Computed values

Compound & Symmetry & Theory & Result \\
\hline
TeOF2 & Pca21 & r2SCAN+rVV10 & mean Bader charge (Te) 2.62 e; mean Bader charge (O) -1.23 e; mean Bader charge (F) -0.69 e \\
Ba3Ga2Si4 & C2/m & DFT (r2SCAN) & mean Bader charge (Ba) 1.14 e; mean Bader charge (Ga) -0.34 e; mean Bader charge (Si) -0.69 e \\
CuCoLa$_{2}$ & P2$_{1}$/m, #11 & DFT (r2SCAN) & mean Bader charge (La) 1.07 e; mean Bader charge (Co) -1.12 e; mean Bader charge (Cu) -1.03 e \\
VFeRbSe$_{3}$ & P2$_{1}$/m, #11 & DFT (r2SCAN) & mean Bader charge (Rb) 0.81 e; mean Bader charge (Fe) 0.78 e; mean Bader charge (V) 1.40 e; mean Bader charge (Se) -1.00 e \\
CrTl$_{2}$F$_{5}$ & P4/mmm, #123 & r2SCAN+U & mean Bader charge (Tl) 0.89 e; mean Bader charge (Cr) 2.05 e; mean Bader charge (F) -0.77 e \\
MoCs$_{2}$As$_{2}$O$_{9}$ & P$\bar{1}$, #2 & DFT (r2SCAN) & mean Bader charge (Cs) 0.92 e; mean Bader charge (Mo) 2.84 e; mean Bader charge (As) 2.80 e; mean Bader charge (O) -1.14 e \\
VMo4Ir5 & P4/mmm & DFT (r2SCAN) & mean Bader charge (V) 1.18 e; mean Bader charge (Mo) 0.86 e; mean Bader charge (Ir) -0.93 e \\
Zr$_{3}$Hf$_{5}$ & Pmm2, #25 & DFT (r2SCAN) & mean Bader charge (Hf) -0.13 e; mean Bader charge (Zr) 0.22 e \\